ZnNiZrO5 in P-1, #2; r2SCAN+U; calculated smallest direct gap: 1.33 eV
BeInAlSiN4 in Pc; HSE; ΔEf: -1.0 eV/atom
Au4S in P-1, #2; r2SCAN+rVV10; volume: 20 Å^3/atom
In9B in P-1; r²SCAN; volume: 25 Å^3/atom
Sr4Fe6O12Te in I-43m, #217; r²SCAN; ΔEf: -2.1 eV/atom
Mn2(SO4)3 in P-1, #2; r2SCAN+U+rVV10; crystal density: 3.09 g/cm3; decomposition energy (negative if stable): 7 meV per atom; vs experiment: Mn2(SO4)3 (hexagonal, R-3): density 3.24 g/cm³
Cs3Sc3Ti2S10 in Cm, #8; rev-vdW-DF2; net magnetic moment μ: 0.0 μB/atom
CBi2 in P2, #3; r2SCAN+rVV10; crystal density: 9.10 g/cm3; decomposition energy (negative if stable): 22 meV per atom; crystal binding energy relative to isolated atoms: 4.25 eV/atom; electronic DOS g(EF): 0.08 per eV per atom
Rh2RuO6 in P42/mnm, #136; r²SCAN; bulk modulus B0: 266 GPa
NaTcO(AsO4) in Pnma; r²SCAN; modulus of rigidity (G): 63 GPa; Young's modulus E: 161 GPa
pyrochlore Mn2Sc2O7; HSE; net magnetic moment μ: 0.5 μB/atom
MgSb4Te4 in P-3m1, start: HSE06; G0W0@HSE06 with spin-orbit coupling; classification margin from one-shot GW: 0.34 eV; signed inversion gap at the G0W0 level (negative when bands are inverted): -0.37 eV
AgGaSnO2 in Pca21; r2SCAN+rVV10; net magnetic moment μ: 0.0 μB/atom
Mo2PdCu in P4/nmm, #129; PET-MAD, harmonic, on a structure that the potential relaxed and DFT didn't; lowest zone-center optical phonon frequency (MLIP, imaginary shown as negative): 8 cm⁻¹; highest zone-centre mode wavenumber from an ML force field neglecting LO/TO splitting: 229 cm⁻¹; MLIP-predicted frequency of the softest cell-doubling mode (negative for an unstable mode): -52 cm⁻¹; largest imaginary phonon frequency from a machine-learning potential (given as negative, 0 if none): -52 cm⁻¹; MLIP maximum phonon frequency: 243 cm⁻¹
CaScO2(10-17) slab in R-3m, #166; r²SCAN; γ_surf: 0.8 J m⁻²
YRh2PdPt4Al4 in I4/mmm; r²SCAN; ΔEf: -1.1 eV/atom